DFT results

crystal, space group, case, functional, remark, substitution energy E_sub [eV]
NbO5V, No. 62, "In_V defect, 1 of 4 replaced", r2SCAN meta-GGA, -, 8.5
IrMg2Zn2, No. 15, "In_Zn defect, 1 of 12 replaced", MS-B86bl, doubtful: it includes the strain energy of another functional's geometry, 0.3
Sn2Ge3, C2, "Mn substituting for Sn (next to 2 Ge and 2 Sn), 1 in 12", DFT (PBEsol), -, 1.9
AuK3Sn4, No. 59, "Bi_Sn defect (site 2 of 2), 1 of 16 replaced", rVV10, doubtful: it includes the strain energy of another functional's geometry, 0.1
CNTiZr, No. 99, "B_C defect (next to 5 Ti and 1 Zr), 1 of 8 replaced", r2SCAN meta-GGA, -, 0.9
stannite Cu2HgSe4Sn, No. 121, "Cd_Cu defect, 1 of 8 replaced", DFT (PBEsol), -, -0.2
ordered Cd0.25Hg0.75Se, No. 121, "Zn_Cd defect, 1 of 4 replaced", optB88-vdW, doubtful: it includes the strain energy of another functional's geometry, -0.2
Al2CaS4, No. 97, "K_Ca defect, 1 of 4 replaced", DFT (PBEsol), -, 3.1
Mo3Se7TeV, No. 8, "As_Se defect (site 3 of 5), 1 of 28 replaced", r2SCAN+SOC, doubtful: it includes the strain energy of another functional's geometry, 1.4
ordered AlTe0.25Se0.5S0.25, No. 156, "Bi_S defect, 1 of 4 replaced", rev-vdW-DF2, -, 2.9
ordered ScAs0.5Sb0.5, No. 194, "Sn_Sb defect, 1 of 8 replaced", PET-OMat-S (machine-learned potential), -, 1.0
Zn3N2, Ia-3, "Li substituting for Zn, 1 in 24", r2SCAN+D3(BJ), -, -0.5
B2Nb5P, No. 69, "As_P defect, 1 of 4 replaced", HSE06 hybrid DFT, -, 0.8
LiNbO3-type ZnTiO3, R3c, "Pb substituting for Ti, 1 in 8", rev-vdW-DF2, doubtful: it includes the strain energy of another functional's geometry, 7.3
cubic PdSe2, -, "Pb_Pd defect, 1 of 8 replaced", r2SCAN meta-GGA, doubtful, 0.6
Hf3Zr9O4, R32, "P substituting for O (next to 3 Hf and 3 Zr), 1 in 8", r2SCAN+D3(BJ), -, 4.0
AuCa6Zn5, No. 12, "Mg_Zn defect (next to 8 Ca), 1 of 15 replaced", r2SCAN meta-GGA, -, 0.4
Al4CaIrSi2, No. 123, "Ta_Ca defect, 1 of 4 replaced", DFT (PBEsol), -, 4.0
Nb3Se4, No. 176, "Br_Se defect (6-fold site), 1 of 24 replaced", r2SCAN+SOC, doubtful: it includes the strain energy of another functional's geometry, 0.9
Al3Rh, No. 136, "Ge_Al defect (2-fold site), 1 of 24 replaced", r2SCAN meta-GGA, doubtful, 1.0
MgMoRh2, P4/mmm, "In substituting for Mg, 1 in 8", GAM, -, -0.4
GaInN3Sc, No. 156, "Zr_Sc defect (site 2 of 2), 1 of 6 replaced", HSE06 hybrid DFT, doubtful: it includes the strain energy of another functional's geometry, 1.2
Cd4Mg2Se5Te, No. 1, "As_Se defect (site 5 of 5), 1 of 20 replaced", DFT-LDA, doubtful: it includes the strain energy of another functional's geometry, 2.3
β-MoSi2, P6222, "Nb substituting for Si, 1 in 18", r2SCAN meta-GGA, -, 2.2